First-principles data

According to DFT (PBEsol), ordered Ge0.125Si0.875 in R3m (-1.5% uniaxial strain along [0001]) has a mean electron effective mass of 0.27 m_e.